Formula  Case  Theory  Remark  Initial-state gallium 1s core-electron binding energy minus its mean value in the film without defects [eV]  Initial-state ΔBE(Ga 1s) vs. the same atom without the defect [eV]
melt-quenched amorphous InGaZnO4 (quench rate 3 K/ps)  Ga atom (bonded to 4 O; 3.03 Å from the defect) at interstitial H (charge +1; as a hydroxyl; nearest metals Ga at 2.3 Å, Ga at 2.4 Å, In at 2.6 Å, Ga at 3.0 Å and Ga at 3.0 Å)  DFT (r2SCAN)  not checked against measurements; a learned potential made the glass; without the cell's charged background, about 0.2 eV higher per unit of positive charge; with the core hole its sign may differ  0.36  0.20
amorphous Ga2O3 (a-Ga2O3)  Ga atom (neighbours O at 1.87, 2.00, 2.05 and 2.06 Å; H at 1.52 Å; nearest metal Ga at 3.03 Å; 1.52 Å from the defect) at an O vacancy holding one H (charge -1; as H on metal; the missing O was bonded to 3 Ga; nearest metals Ga at 1.1 Å, Ga at 1.6 Å, Ga at 2.5 Å, Ga at 3.1 Å and Ga at 3.4 Å)  DFT (r2SCAN)  not checked against measurements; a learned potential made the glass; metals trap two of the electrons, and in HSE06 such forms are almost never as stable as charge +1; without the cell's charged background, about 0.2 eV higher per unit of positive charge; with the core hole its sign may differ  -0.37  -0.56
amorphous multicomponent oxide with In, Ga and Zn cations in a mole ratio of 1:3:2  Ga atom (bonded to 4 O; 2.16 Å from the defect) at an O vacancy (charge +2; the missing O was bonded to 1 In and 2 Ga; nearest metals Ga at 2.2 Å, In at 2.6 Å, Ga at 3.0 Å, Zn at 3.4 Å and In at 3.5 Å)  DFT (r2SCAN)  not checked against measurements; a learned potential made the glass; includes a lasting rearrangement of the glass; without the cell's charged background, about 0.2 eV higher per unit of positive charge; with the core hole its sign may differ  0.24  0.22
amorphous In-Ga-Zn oxide (In:Ga:Zn = 3:2:1)  Ga atom (bonded to 5 O; 2.70 Å from the defect) at interstitial H (charge -1; as H on metal; nearest metals In at 1.7 Å, In at 2.0 Å, Ga at 2.6 Å, Ga at 2.7 Å and Ga at 3.5 Å)  DFT (r2SCAN)  not checked against measurements; a learned potential made the glass; usually not the lowest form at this charge; without the cell's charged background, about 0.2 eV higher per unit of positive charge; with the core hole its sign may differ  -0.10  0.05